Simulation summary

Ca4IrCu (C2/c, monoclinic) / r²SCAN / plasma frequency ω_p: 2.62 eV / RMS Fermi velocity: 3.71 ×10⁵ m/s / electrical resistivity times electron MFP: 28.3 ×10⁻¹⁶ Ω m² / ω_p,min: 2.37 eV / highest plasma frequency ω_p in any direction: 3.05 eV / product of resistivity and electron mean free path along the most favourable axis: 21.4 ×10⁻¹⁶ Ω m²
CaAgZn2Ga2 (P-3m1, trigonal) / r²SCAN / plasma frequency ω_p: 6.06 eV / RMS Fermi velocity: 9.20 ×10⁵ m/s / electrical resistivity times electron MFP: 12.6 ×10⁻¹⁶ Ω m² / ω_p,min: 4.60 eV / highest plasma frequency ω_p in any direction: 6.67 eV / product of resistivity and electron mean free path along the most favourable axis: 10.6 ×10⁻¹⁶ Ω m²